isolated Cr adatom at a close-packed step edge of Rh(100) by PBEsol (remark: functionals disagree on its spin) → distance to the nearest Rh atom (at the step's foot) 2.40 Å, Bader charge (at the step's foot) 0.78 e, magnitude of its Hirshfeld spin moment (at the step's foot) 2.59 μB